Calculated properties

## TiN(001)/amorphous HfO₂/TiN(001) with an excess of 5.2 O atoms nm⁻², Hf atom (bonded to 5 O at 1.99 to 2.09 Å; 3.5 Å into the amorphous HfO2 from the electrode's outer plane) in a stack
PBEsol ΔSCF on r2SCAN geometries results
remark: atoms' shifts narrowly missed their lab check; one small model of the interface; the stack has a lower, rebuilt form; the shift's zero is unsure by a few tenths of an eV; the frozen core made Hf's shifts 21% too large in test molecules
Hf 4f binding energy shift relative to the average in amorphous HfO₂ at 3 to 5.5 Å from the metal: 0.04 eV
initial-state Hf 4f binding-energy shift, referenced to the average in the a-HfO₂ at 3–5.5 Å from the metal: 0.04 eV
final-state contribution to the Hf 4f core-level shift relative to the mean line in amorphous HfO₂ 3 to 5.5 Å from the metal: 0.00 eV

## m-HfO₂, substitutional Hg impurity at the Hf site (HgHf), charge -2, atom: Hf with 7 O at 1.95 to 2.32 Å, 3.9 Å from the defect
r2SCAN ΔSCF results
remark: such values missed their lab check, which had only other elements; the frozen core may make Hf's shifts 10 to 20% too large
Hf 4f core-level shift relative to the perfect crystal: -0.60 eV
Hf 4f BE shift due to initial-state effects, relative to the perfect lattice: -0.57 eV
final-state contribution to the Hf 4f core-level shift relative to the perfect crystal: -0.03 eV

## amorphous HfO₂/amorphous SiO₂ heterostructure, Hf atom (bonded to 6 O at 1.97 to 2.73 Å; 2.1 Å from the defect's centre; 4.8 Å into the amorphous HfO2 from the interface) at an O vacancy (charge +1; spin moment 1 μB; 5.5 Å into the amorphous HfO2 from the interface) in a stack
r2SCAN ΔSCF on HSE06 geometries results
remark: atoms' shifts narrowly missed their lab check; one small model of the interface; the mean of any spin-split line; the frozen core made Hf's shifts 21% too large in test molecules
Hf 4f core-electron binding energy shift (ΔCEBE), zeroed at the interior average of the amorphous HfO₂ film without the defect: -0.60 eV